{"formula": "substitutional N on an O site near the amorphous HfO2/amorphous InGa3Zn2O8 interface", "case": "d = 2.3 Å from interface 1 into a-InGa3Zn2O8, first shell 2 Ga / 1 In", "xc": "HSE06", "remark": "one site in one model; includes a wider rearrangement of the stack; not converged with the cell's size; its depth differs with its charge; this method missed its lab check", "effective Hubbard correlation energy U of the defect at charge +4 [eV]": 1.37, "effective Hubbard correlation energy U of the defect at charge +3 [eV]": 0.11}
{"formula": "O_i point defect near the interface of a-ZrO2 on a-Al2O3", "case": "3.2 Å deep in the amorphous ZrO2 measured from interface #2, number of bonds: 2 to O for charge +2 e, 3 to Zr for charge -2 e", "xc": "r2SCAN", "remark": "one site in one model; its depth differs with its charge; the same calculation in HSE06 missed its lab check", "effective Hubbard correlation energy U of the defect at charge +1 [eV]": 0.20}
{"formula": "amorphous gallium zinc oxide (1:1 Ga:Zn) with one O replaced by N", "case": "O site, originally CN = 3 with r(O–Ga) = 1.85, 1.89 Å and r(O–Zn) = 1.97 Å", "xc": "HSE06", "remark": "a learned potential made the glass; not checked against measurements, and a related check on crystals missed; a single hole may be bound too weakly; one site in one model; includes a lasting rearrangement of the glass", "effective Hubbard correlation energy U of the defect [eV]": 0.08}
{"formula": "interstitial In near the interface of amorphous SiO2 on amorphous InGaZnO4 (model 2)", "case": "0.6 Å into the amorphous SiO2 from interface 1, bonded to 6 O at charge +3, bonded to 6 O at charge +1", "xc": "TASK", "remark": "one site in one model; includes a wider rearrangement of the stack; not converged with the cell's size; the same calculation in HSE06 missed its lab check", "effective Hubbard correlation energy U of the defect at charge +2 [eV]": -1.14}
{"formula": "interstitially incorporated O close to where an amorphous Al2O3 film meets a single layer of MoS2", "case": "in amorphous Al2O3, 5.5 Å away from interface 1, relaxed coordination 2 × Al + 1 × O in charge state +1 and 3 × Al in charge state -2", "xc": "HSE06+D3(BJ)", "remark": "one site in one model; not converged with the cell's size; its depth differs with its charge; this method missed its lab check", "effective Hubbard correlation energy U of the defect at charge -1 [eV]": -0.43}
{"formula": "interstitial H near the interface of Si3N4 with GaN of either polarity", "case": "interface 2: Si3N4 on the (000-1) N-terminated face of GaN, site 4.9 Å into the GaN, bonded to 1 N at q = +1, to 3 Ga at q = -1", "xc": "HSE06", "remark": "one site in one model; this method missed its lab check", "effective Hubbard correlation energy U of the defect at charge 0 [eV]": -2.45}
{"formula": "an O vacancy near the interface of Hf0.5Zr0.5O2/SiO2 on Si(001)", "case": "0.6 Å into the amorphous SiO2 from interface 2, the first interface of SiO2 with Hf0.5Zr0.5O2, at a site bonded to 2 Si", "xc": "TASK", "remark": "one site in one model; the carrier is trapped on other atoms nearby; not converged with the cell's size; the same calculation in HSE06 missed its lab check", "effective Hubbard correlation energy U of the defect at charge +1 [eV]": -2.21}
{"formula": "an As vacancy near the interface of Al2O3 on As-terminated GaAs(001)", "case": "6.5 Å into the GaAs from interface 1, the upper As-terminated (001) face of GaAs against Al2O3, at a site bonded to 4 Ga", "xc": "TASK", "remark": "one site in one model; the defect moves or rebonds away from this site; not converged with the cell's size; the same calculation in HSE06 missed its lab check", "effective Hubbard correlation energy U of the defect at charge -1 [eV]": 0.06, "effective Hubbard correlation energy U of the defect at charge -2 [eV]": -0.24}
{"formula": "interstitial O near the interface of monoclinic HfO2(001) on amorphous SiO2", "case": "5.4 Å into the amorphous SiO2 from interface 2, bonded to 2 Si at charge 0, bonded to 2 Si at charge -2", "xc": "HSE06", "remark": "one site in one model; the defect moves or rebonds away from this site; not converged with the cell's size; this method missed its lab check", "effective Hubbard correlation energy U of the defect at charge -1 [eV]": -0.94}
{"formula": "interstitial hydrogen near the interface of SiO2 with Si0.75Ge0.25(110) pseudomorphically strained to Si", "case": "on the a-SiO2 side, 4.3 Å from interface 1, bonds to Si: 1 at charge +1, 1 at charge -1", "xc": "HISS", "remark": "one site in one model; its rebonding leaves an atom further out short of a bond; the same calculation in HSE06 missed its lab check", "effective Hubbard correlation energy U of the defect at charge 0 [eV]": -2.06}
{"formula": "interstitial C near the interface of SiO2 on the polar faces of 4H-SiC (model 3)", "case": "1.5 Å into the 4H-SiC from interface 1, the Si face, (0001), of 4H-SiC against SiO2, bonded to 2 C + 1 Si at charge +2, bonded to 1 C + 3 Si at charge -2", "xc": "r2SCAN", "remark": "one site in one model; the defect moves or rebonds away from this site; its depth differs with its charge; the same calculation in HSE06 missed its lab check", "effective Hubbard correlation energy U of the defect at charge +1 [eV]": 0.78, "effective Hubbard correlation energy U of the defect at charge 0 [eV]": 1.28}
{"formula": "O_i point defect near the interface of a-Al2O3 on a-In3GaZn2O8", "case": "located 6.2 Å from interface 2 within a-In3GaZn2O8, at q = +2 bonded to 1 In + 2 O, at q = -2 bonded to 2 In + 1 Zn", "xc": "HSE06", "remark": "one site in one model; not converged with the cell's size; this method missed its lab check", "effective Hubbard correlation energy U of the defect at charge +1 [eV]": -0.07}
{"formula": "an O vacancy near the interface of HfO2/SiO2 on Si(001)", "case": "0.4 Å into the amorphous SiO2 from interface 3, the second interface of SiO2 with HfO2, at a site bonded to 2 Hf + 1 Si", "xc": "HISS", "remark": "one site in one model; not converged with the cell's size; the same calculation in HSE06 missed its lab check", "effective Hubbard correlation energy U of the defect at charge +1 [eV]": -2.41}
{"formula": "vacant As site close to the coherent, pseudomorphic Al0.25Ga0.75As/GaAs(001) interface", "case": "2.1 Å from interface 1 on the Al0.25Ga0.75As side, at a site with 1 Al and 3 Ga nearest neighbours", "xc": "HSE06", "remark": "one site in one model; not converged with the cell's size; this method missed its lab check", "effective Hubbard correlation energy U of the defect at charge 0 [eV]": -0.05, "effective Hubbard correlation energy U of the defect at charge -1 [eV]": 0.52, "effective Hubbard correlation energy U of the defect at charge -2 [eV]": -0.07}
{"formula": "H_i point defect near the interface of a-La2O3 on a-HfO2", "case": "on the a-HfO2 side, 2.6 Å from interface 1, bonds: 1 O at charge +1, 1 Hf and 2 La at charge -1", "xc": "HSE06", "remark": "one site in one model; the H stays a proton, with its electrons on the stack's own atoms; not converged with the cell's size; a charge may be bound only by the small cell; its depth differs with its charge; this method missed its lab check", "effective Hubbard correlation energy U of the defect at charge 0 [eV]": -2.67}
{"formula": "N replacing O near the interface between an Al2O3 overlayer and Al0.25Ga0.75N(0001)", "case": "1.0 Å from interface 1 into the amorphous Al2O3 layer, Ga-polar Al0.25Ga0.75N(0001) in contact with a-Al2O3, site with 2 Al, 1 Ga nearest neighbours", "xc": "r2SCAN", "remark": "one site in one model; not converged with the cell's size; the same calculation in HSE06 missed its lab check", "effective Hubbard correlation energy U of the defect at charge 0 [eV]": 1.78}
{"formula": "interstitial Si near the interface of Si4O5N2 on Si(001)", "case": "1.6 Å into Si, measured from interface 1, 5 Si bonds (q = +2), 4 Si bonds (q = -1)", "xc": "TASK", "remark": "one site in one model; the defect moves or rebonds away from this site; its depth differs with its charge; the same calculation in HSE06 missed its lab check", "effective Hubbard correlation energy U of the defect at charge +1 [eV]": 0.24}
{"formula": "interstitial H near the interface of amorphous La2O3 on amorphous SiO2", "case": "1.6 Å into the amorphous La2O3 from interface 1, bonded to 1 La + 1 O at charge +1, bonded to 3 La at charge -1", "xc": "r2SCAN", "remark": "one site in one model; the H stays a proton, with its electrons on the stack's own atoms; not converged with the cell's size; its depth differs with its charge; the same calculation in HSE06 missed its lab check", "effective Hubbard correlation energy U of the defect at charge 0 [eV]": -2.88}
{"formula": "H interstitial near the GeO2–Ge(111) interface", "case": "2.9 Å into Ge, measured from interface 1, 1 Ge bonds (q = +1), 1 Ge bonds (q = -1)", "xc": "r2SCAN", "remark": "one site in one model; its depth differs with its charge; the same calculation in HSE06 missed its lab check", "effective Hubbard correlation energy U of the defect at charge 0 [eV]": -0.05}
{"formula": "Ga vacancy point defect near the junction of GaN(0001) and Al0.5Ga0.5N lattice-coherent with it in the plane", "case": "1.6 Å inside GaN from its N-polar (000-1) interface with Al0.5Ga0.5N (interface 2), bonded to 4 N", "xc": "HSE06", "remark": "one site in one model; the defect moves or rebonds away from this site; not converged with the cell's size; a broken-symmetry spin state; this method missed its lab check", "effective Hubbard correlation energy U of the defect at charge +2 [eV]": -0.23}
{"formula": "N on O's site near the interface of amorphous Al2O3 on amorphous InGaZnO4", "case": "2.6 Å into the amorphous Al2O3 from interface 2, at a site bonded to 2 Al", "xc": "r2SCAN", "remark": "one site in one model; its depth differs with its charge; the same calculation in HSE06 missed its lab check", "effective Hubbard correlation energy U of the defect at charge 0 [eV]": 0.92}
{"formula": "O vacancy near the interface of amorphous HfO2 on single-layer WS2", "case": "within a-HfO2, 4.3 Å beyond interface 2, first shell of 4 Hf", "xc": "r2SCAN+rVV10", "remark": "one site in one model; includes a wider rearrangement of the stack; not converged with the cell's size; a lower structure may be missing; the same calculation in HSE06 missed its lab check", "effective Hubbard correlation energy U of the defect at charge +1 [eV]": -0.53}
{"formula": "interstitial H near the interface of amorphous SiO2 on monolayer MoS2", "case": "0.4 Å into the monolayer MoS2 from interface 1, bonded to 1 O at charge +1, bonded to 1 H at charge -1", "xc": "HISS", "remark": "one site in one model; includes a wider rearrangement of the stack; the defect moves or rebonds away from this site; its depth differs with its charge; the same calculation in HSE06 missed its lab check", "effective Hubbard correlation energy U of the defect at charge 0 [eV]": 0.10}
{"formula": "interstitial O in amorphous Ga-Zn oxide (Ga:Zn = 1:2)", "case": "at a site where it rests at charge 0 as a peroxide ion, with O bonded to Zn at 1.97 Å, Zn at 2.04 Å, Zn at 2.20 Å, and O bonded to Zn at 2.01 Å, Ga at 2.20 Å, Zn at 2.50 Å", "xc": "r2SCAN", "remark": "a learned potential made the glass; not checked against measurements, and a related check on crystals missed; a single hole may be bound too weakly; one site in one model", "effective Hubbard correlation energy U of the defect [eV]": -0.53}
{"formula": "O_i point defect near the interface of a-Al2O3 on a-InGaZn4O7", "case": "6.7 Å into a-InGaZn4O7 from interface 1, q = +2: 2 O neighbours, q = -2: 1 Ga + 1 In + 2 Zn neighbours", "xc": "HISS", "remark": "one site in one model; the same calculation in HSE06 missed its lab check", "effective Hubbard correlation energy U of the defect at charge +1 [eV]": -0.11, "effective Hubbard correlation energy U of the defect at charge 0 [eV]": 1.38, "effective Hubbard correlation energy U of the defect at charge -1 [eV]": -1.03}
{"formula": "vacant As site close to the coherent, pseudomorphic In0.5Ga0.5As/InP(001) interface", "case": "0.8 Å from interface 1 on the In0.5Ga0.5As side, at a site with 1 Ga and 3 In nearest neighbours", "xc": "r2SCAN", "remark": "one site in one model; the same calculation in HSE06 missed its lab check", "effective Hubbard correlation energy U of the defect at charge +2 [eV]": -0.42, "effective Hubbard correlation energy U of the defect at charge +1 [eV]": 1.18, "effective Hubbard correlation energy U of the defect at charge 0 [eV]": -0.11}
{"formula": "substitutional N on an O site near the amorphous Al2O3/amorphous InGa3Zn2O8 interface", "case": "d = 1.1 Å from interface 1 into a-InGa3Zn2O8, first shell 2 Ga / 1 In", "xc": "TASK", "remark": "one site in one model; includes a wider rearrangement of the stack; not converged with the cell's size; an unsure charge correction; its depth differs with its charge; the same calculation in HSE06 missed its lab check", "effective Hubbard correlation energy U of the defect at charge +4 [eV]": 0.17, "effective Hubbard correlation energy U of the defect at charge +3 [eV]": 0.62}
{"formula": "an In vacancy near the interface of Al2O3 on In0.5Ga0.5As(110)", "case": "2.6 Å into the In0.5Ga0.5As from interface 2, the lower (110) face of In0.5Ga0.5As against Al2O3, at a site bonded to 4 As", "xc": "HISS", "remark": "one site in one model; the defect moves or rebonds away from this site; includes a wider rearrangement of the stack; the same calculation in HSE06 missed its lab check", "effective Hubbard correlation energy U of the defect at charge +1 [eV]": 1.40}
{"formula": "In vacancy near the interface of Al2O3 on an In-terminated InP(001) surface", "case": "depth 1.2 Å into InP from interface 1 (top cation-terminated InP(001)/Al2O3 interface), bonded to 2 O and 2 P", "xc": "HISS", "remark": "one site in one model; the defect moves or rebonds away from this site; includes a wider rearrangement of the stack; not converged with the cell's size; the same calculation in HSE06 missed its lab check", "effective Hubbard correlation energy U of the defect at charge 0 [eV]": -0.20}
{"formula": "interstitial hydrogen close to the interface between Al2SiO5 and GaN(0001)", "case": "interface 2: amorphous Al2SiO5 on the (000-1) N-terminated face of GaN, site 2.8 Å into the Al2SiO5, bonded to 1 O at q = +1, to 1 Al at q = -1", "xc": "r2SCAN", "remark": "one site in one model; its depth differs with its charge; the same calculation in HSE06 missed its lab check", "effective Hubbard correlation energy U of the defect at charge 0 [eV]": -3.85}
{"formula": "interstitial H near the interface of HfO2 on Si(001)", "case": "7.9 Å into the Si from interface 2, the lower (001) face of Si against HfO2, bonded to 2 Si at charge +1, bonded to 1 Si at charge -1", "xc": "HISS", "remark": "one site in one model; its depth differs with its charge; the same calculation in HSE06 missed its lab check", "effective Hubbard correlation energy U of the defect at charge 0 [eV]": -0.09}
{"formula": "Si_Hf near the o-Hf0.5Zr0.5O2(100)/a-SiO2 interface", "case": "within a-SiO2, 0.1 Å beyond interface 1, first shell of 6 O", "xc": "HISS", "remark": "one site in one model; includes a wider rearrangement of the stack; not converged with the cell's size; the same calculation in HSE06 missed its lab check", "effective Hubbard correlation energy U of the defect at charge -1 [eV]": -0.67}